DFT results

Sn2Ge2SSe3 (Pm), (001) biaxial strain, ε = +3%; rVV10; min. optical phonon freq. at Γ (imag. as negative) 28.53 cm^-1